Calculated properties

- dipotassium triselenide (K2Se3) (Cmc21): diffusion Monte Carlo on cohesion (with LDA's fixed nodes, against r2SCAN) correction by diffusion Monte Carlo to the cohesive energy 0.01 eV per atom
- Si2C2H3Cl5 (P-1): diffusion Monte Carlo on cohesion (with LDA's fixed nodes, against r2SCAN) correction by diffusion Monte Carlo to the cohesive energy 0.05 eV per atom
- Li4ScF7 (P-1): diffusion Monte Carlo on cohesion (with LDA's fixed nodes, against r2SCAN) correction by diffusion Monte Carlo to the cohesive energy 0.04 eV per atom
- Mg4TeSe3 (R3m): diffusion Monte Carlo on cohesion (with LDA's fixed nodes, against r2SCAN+rVV10) correction by diffusion Monte Carlo to the cohesive energy -0.10 eV per atom
- MgZr2O5 (C2/c): diffusion Monte Carlo on cohesion (with LDA's fixed nodes, against r2SCAN) correction by diffusion Monte Carlo to the cohesive energy 0.07 eV per atom
- Rb2Sr(SeO4)2 (R-3m): diffusion Monte Carlo on cohesion (with LDA's fixed nodes, against r2SCAN) correction by diffusion Monte Carlo to the cohesive energy -0.02 eV per atom
- tellurium(VI) oxide (TeO3) (R-3c): diffusion Monte Carlo on cohesion (with LDA's fixed nodes, against r2SCAN) correction by diffusion Monte Carlo to the cohesive energy -0.39 eV per atom
- barium bromate (Ba(BrO3)2) (Fdd2): diffusion Monte Carlo on cohesion (with LDA's fixed nodes, against r2SCAN) correction by diffusion Monte Carlo to the cohesive energy -0.17 eV per atom
- (C5H9N2)(HF2) (P21/m): diffusion Monte Carlo on cohesion (with LDA's fixed nodes, against r2SCAN+rVV10) correction by diffusion Monte Carlo to the cohesive energy -0.01 eV per atom
- Al2AsP (P-4m2): diffusion Monte Carlo on cohesion (with LDA's fixed nodes, against r2SCAN) correction by diffusion Monte Carlo to the cohesive energy -0.01 eV per atom
- AlF3 (Pm-3m): diffusion Monte Carlo on cohesion (with LDA's fixed nodes, against r2SCAN) correction by diffusion Monte Carlo to the cohesive energy 0.05 eV per atom
- SrCa2P2 (P-3m1): diffusion Monte Carlo on cohesion (with LDA's fixed nodes, against r2SCAN+rVV10) correction by diffusion Monte Carlo to the cohesive energy -0.32 eV per atom
- magnesium monoxide (MgO): diffusion Monte Carlo on cohesion (with LDA's fixed nodes, against r2SCAN) correction by diffusion Monte Carlo to the cohesive energy -0.10 eV per atom
- Cs2SiP2 (Ibam): diffusion Monte Carlo on cohesion (with LDA's fixed nodes, against r2SCAN) correction by diffusion Monte Carlo to the cohesive energy 0.05 eV per atom
- alpha-selenious anhydride: diffusion Monte Carlo on cohesion (with LDA's fixed nodes, against r2SCAN) correction by diffusion Monte Carlo to the cohesive energy -0.12 eV per atom
- zinc-blende aluminum monophosphide: diffusion Monte Carlo on cohesion (with LDA's fixed nodes, against r2SCAN) correction by diffusion Monte Carlo to the cohesive energy -0.06 eV per atom
- Ba2O(SO4) (C2/m): diffusion Monte Carlo on cohesion (with LDA's fixed nodes, against r2SCAN) correction by diffusion Monte Carlo to the cohesive energy -0.13 eV per atom
- AlSiCN (P3m1): diffusion Monte Carlo on cohesion (with LDA's fixed nodes, against r2SCAN) correction by diffusion Monte Carlo to the cohesive energy 0.03 eV per atom
- SrCaAl4O8 (Imm2): diffusion Monte Carlo on cohesion (with LDA's fixed nodes, against r2SCAN) correction by diffusion Monte Carlo to the cohesive energy 0.01 eV per atom
- SrAs2O6 (P-31m): diffusion Monte Carlo on cohesion (with LDA's fixed nodes, against r2SCAN) correction by diffusion Monte Carlo to the cohesive energy 0.03 eV per atom
- anhydrous calcium sulfate (CaSO4) (Pnma): diffusion Monte Carlo on cohesion (with LDA's fixed nodes, against r2SCAN) correction by diffusion Monte Carlo to the cohesive energy -0.11 eV per atom
- Ba3CaO4 (Amm2): diffusion Monte Carlo on cohesion (with LDA's fixed nodes, against r2SCAN) correction by diffusion Monte Carlo to the cohesive energy -0.16 eV per atom
- KNa2ScI6 (R3): diffusion Monte Carlo on cohesion (with LDA's fixed nodes, against r2SCAN+rVV10) correction by diffusion Monte Carlo to the cohesive energy -0.05 eV per atom
- KTe3O6F (R-3): diffusion Monte Carlo on cohesion (with LDA's fixed nodes, against r2SCAN+rVV10) correction by diffusion Monte Carlo to the cohesive energy -0.30 eV per atom